Computed values

α-cristobalite SiO2(101) with 4.9 single silanols per nm², O atom (in Cl2HMoOS; bonded to Mo) of the adsorbed product of the step O-MoOCl3* + H2S → O-MoOCl2(SH)* + HCl (earlier: MoOCl4 binds at O-H and loses Cl as HCl), coverage 0.61 per nm² by r²SCAN ΔSCF on r²SCAN+rVV10 geometries (remark: not checked against measurements; the product may have lower forms) -> E$_{B}$(O 1s) − E$_{B}$(O 1s, O bonded to Mo in MoOCl$_{4}$ gas) -1.21 eV, initial-state part of BE(O 1s) − BE(1s of Mo-bonded O in MoOCl$_{4}$ gas) -0.42 eV, final-state contribution to the O 1s core-level shift relative to O bonded to Mo in gas-phase MoOCl$_{4}$ -0.79 eV
low-density non-crystalline InGaZnO$_{4}$ (mass density 5.53 g/cm³), O atom (bonded to 1 In and 3 Zn; 3.90 Å from the defect) at an O vacancy (charge 0; the missing O was bonded to 1 Ga and 3 Zn; nearest metals Zn at 1.7 Å, Ga at 1.8 Å, Zn at 2.2 Å, Zn at 3.3 Å and Zn at 3.5 Å) by r²SCAN (remark: not checked against measurements; a learned potential made the glass; with the core hole its sign may differ) -> initial-state ΔBE(O 1s) vs. the O mean in the defect-free film 0.42 eV, change in the atom's initial-state O 1s binding energy on introducing the defect 0.00 eV